Computed values

When a sheet of Hf4SnSe9Te (space group Cm) (1 layer) is calculated with rVV10, the cleavage energy is 0.37 J/m².
We ran PBEsol+D3 on CsFI(110) (space group I4/mmm) (6.2 Å slab) and found that its calculated smallest direct gap is 2.100 eV.
We ran r²SCAN on Mo3S12Sr2W (space group C2) and found that its volume is 23.7 Å³ per atom.
We ran LDA on PtRh2Ru(100) (space group I4/mmm) (7.6 Å slab) and found that its work function is 5.40 eV.
We ran r²SCAN on P at the Se position in SeTeY2 (space group P6_3/mmc) (sublattice concentration 1/8) and found that its density of states within about 0.4 eV of the Fermi level is 0.339 states/eV per atom.
When the (11-20) surface of CdZn2S3 (space group R3m) (3.9 Å film) is calculated with r²SCAN, the electron affinity is 3.32 eV.
We ran r²SCAN on Si substituting for Cu (site 2 of 2) in Cu3SbSe4 (space group I-42m) (1 in 24) and found that its lattice constant a is 5.669 Å, its lattice constant c is 11.39 Å, its mean distance from the doped site to its 4 nearest neighbours is 2.299 Å and its change in volume per atom is 1.095 %.
When a neutral Hf vacancy (site 2 of 4) in Hf4TaSSe9 (space group P1) (30-atom cell) is calculated with LDA (remark: doubtful: the cell, or its vacuum, may be too small for this result), the density of states within about 0.4 eV of the Fermi level is 0.154 states/eV per atom.